PET-MAD-S 1.6 (machine-learned potential) predicts that the (11-20) facet of trigonal C1 Ge2 Si3 in P3m1 (film 7.3 angstroms in thickness) has a specific surface energy of 0.80 J/m².